At the r2SCAN level, ZrNbGa2Sb2 [P4mm] shows a calculated density of 7.663 g/cc, an avg. NN distance rNN of 2.808 angstrom, a lattice parameter along the a axis of 3.794 angstrom, a cell length c of 8.539 angstrom and an average Ga-site bond length (8 nearest neighbors) of 2.795 angstrom.
At the r2SCAN level, Ti3SnO8 [C222] shows a calculated density of 4.470 g/cc, an avg. NN distance rNN of 1.945 angstrom, a lattice parameter along the a axis of 5.405 angstrom, a b lattice parameter of 9.921 angstrom, a cell length c of 5.408 angstrom and an average distance d_avg from Ti to the 6 nearest atoms of 1.966 angstrom.
At the r2SCAN level, BaNiCuSi [P-6m2, No. 187] shows a calculated density of 5.848 g/cc, an avg. NN distance rNN of 2.572 angstrom, a lattice parameter along the a axis of 4.099 angstrom, a cell length c of 11.22 angstrom and an average Ba-site bond length (14 nearest neighbors) of 3.491 angstrom.
According to r2SCAN, Ta6BSi2 [P-62m, No. 189] has a calculated density of 13.86 g/cc, an avg. NN distance rNN of 2.546 angstrom, a lattice parameter along the a axis of 6.887 angstrom, a cell length c of 3.361 angstrom and an average first-shell bond length around the Ta site of 2.762 angstrom.
According to PBEsol, Sc3CoAu2 [P4/mmm, No. 123] has a calculated density of 9.311 g/cc, an avg. NN distance rNN of 2.805 angstrom, a lattice parameter along the a axis of 3.208 angstrom, a cell length c of 10.19 angstrom and an average Au-site bond length (14 nearest neighbors) of 3.064 angstrom.
At the r2SCAN level, Ba3Be3As2PH3 [R3, No. 146] shows a calculated density of 4.748 g/cc, an avg. NN distance rNN of 1.945 angstrom, a lattice parameter along the a axis of 7.088 angstrom, a cell length c of 15.02 angstrom, an average distance d_avg from P to the 3 nearest atoms of 2.324 angstrom and an average distance d_avg from As to the 3 nearest atoms of 2.438 angstrom.
At the PBEsol level, Ta2V [I4/mmm, No. 139] shows a calculated density of 14.15 g/cc, an avg. NN distance rNN of 2.715 angstrom, a lattice parameter along the a axis of 3.170 angstrom, a cell length c of 9.643 angstrom and an average V-site bond length (8 nearest neighbors) of 2.715 angstrom.
At the HSE06 level, Cs2SrHgCl6 [Fm-3m, No. 225] shows a calculated density of 3.789 g/cc, an avg. NN distance rNN of 2.936 angstrom, a lattice parameter along the a axis of 11.04 angstrom and an average Hg-site bond length (6 nearest neighbors) of 2.672 angstrom.
According to r2SCAN, Sn4S2SeTe [C2/m, No. 12] has a calculated density of 5.724 g/cc, an avg. NN distance rNN of 2.919 angstrom, a lattice parameter along the a axis of 14.10 angstrom, a b lattice parameter of 4.247 angstrom, a cell length c of 7.320 angstrom and a conventional unit-cell parameter β of 99.49 degrees.
According to r2SCAN, In3GaAs4 [R3m] has a calculated density of 5.473 g/cc, an avg. NN distance rNN of 2.570 angstrom, a lattice parameter along the a axis of 4.243 angstrom, a cell length c of 41.67 angstrom and an average As-site bond length (4 nearest neighbors) of 2.601 angstrom.
At the r2SCAN level, ZrAuCd4 [P6/mmm] shows a calculated density of 10.03 g/cc, an avg. NN distance rNN of 2.868 angstrom, a lattice parameter along the a axis of 4.783 angstrom, a cell length c of 6.165 angstrom and an average Cd-site bond length (3 nearest neighbors) of 2.761 angstrom.
At the r2SCAN level, SrNiAlGe2 [I4mm, No. 107] shows a calculated density of 5.533 g/cc, an avg. NN distance rNN of 2.574 angstrom, a lattice parameter along the a axis of 4.380 angstrom, a cell length c of 9.965 angstrom and an average Al-site bond length (5 nearest neighbors) of 2.639 angstrom.
According to r2SCAN, CaLa2Ru [P4/mmm, No. 123] has a calculated density of 5.354 g/cc, an avg. NN distance rNN of 3.174 angstrom, a lattice parameter along the a axis of 3.561 angstrom, a cell length c of 10.25 angstrom and an average La-site bond length (9 nearest neighbors) of 3.317 angstrom.
According to HSE06, VMnAl2 [F-43m, No. 216] (-1% uniaxial strain along [110]) has a calculated density of 5.320 g/cc, an avg. NN distance rNN of 2.507 angstrom, a d_min(V–first shell) of 2.488 angstrom, a maximum first-shell V–neighbour separation r_max of 2.574 angstrom and a ⟨ε⊥⟩ of 0.466 %.
According to r2SCAN, Cu3O [P-31m, No. 162] has a calculated density of 8.008 g/cc, an avg. NN distance rNN of 2.057 angstrom, a lattice parameter along the a axis of 4.730 angstrom, a cell length c of 4.424 angstrom and an average Cu-site bond length (2 nearest neighbors) of 2.057 angstrom.
According to PBEsol, LaRuC2 [Amm2] has a calculated density of 7.407 g/cc, an avg. NN distance rNN of 1.897 angstrom, a lattice parameter along the a axis of 4.036 angstrom, a b lattice parameter of 4.730 angstrom, a cell length c of 6.200 angstrom and an average Ru-site bond length (4 nearest neighbors) of 2.058 angstrom.